First-principles data

vdW-DF predicts that neutral Co_i in CoTeBr (C2/m, #12) (36-atom cell, μi = μi(pure element)) (remark: doubtful: it includes the strain energy of another functional's geometry) has a formation energy of 1.63 eV.

BEEF-vdW gives neutral V_Pt (site 1 of 5) in ordered PtSe1.4Te0.6 (P3m1, #156) (45-atom cell, μi = μi(pure element)) (remark: doubtful: it includes the strain energy of another functional's geometry) a formation energy of 1.45 eV.

DFT (r2SCAN) gives a neutral Al vacancy (site 2 of 2) in LiHAlPO5 (P-1) (36-atom cell, from the pure elements) a formation energy of 14.14 eV.

DFT (PBEsol) gives a neutral O interstitial in MnNi14As (P4/mmm) (32-atom cell, from the pure elements) a formation energy of 0.69 eV.

TM predicts that neutral B_i in La2Nb2O5S2 (I4/mmm, #139) (33-atom cell, μi = μi(pure element)) (remark: doubtful: it includes the strain energy of another functional's geometry) has a formation energy of 1.42 eV.

hybrid DFT (HSE06) predicts that neutral V_Y (6-fold site) in Y4TeSe2 (R-3m, #166) (28-atom cell, μi = μi(pure element)) (remark: doubtful: it includes the strain energy of another functional's geometry) has a formation energy of 0.92 eV.

PET-OMAD-S (machine-learned potential) gives neutral Ta_Ru (next to 4 Nb, 6 Ru and 4 Ta) in ordered Ta0.4Nb0.6Ru (P2/m, #10) (30-atom cell, μi = μi(pure element)) a formation energy of 1.07 eV.

DFT (PBEsol) predicts that a neutral O interstitial in Hf2Rh6C (Fm-3m) (36-atom cell, from the pure elements) has a formation energy of 0.35 eV.

hybrid DFT (HSE06) gives neutral F_i in BaCaTa2O6 (P4/mmm, #123) (30-atom cell, μi = μi(pure element)) (remark: doubtful: it includes the strain energy of another functional's geometry) a formation energy of -2.12 eV.

r²SCAN+SOC predicts that neutral V_W (site 1 of 3) in Ta6W5Ru (Immm, #71) (24-atom cell, μi = μi(pure element)) (remark: doubtful: it includes the strain energy of another functional's geometry) has a formation energy of 3.00 eV.

MACE-MPA-0 (machine-learned potential) gives a neutral Ag vacancy in Au2AgAlTe4 (I-42m) (32-atom cell, from the pure elements) a formation energy of 0.64 eV.

DFT (r2SCAN) predicts that a neutral Pb-on-Po antisite in PbPo (Fm-3m) (32-atom cell, Po-rich) has a formation energy of 2.68 eV.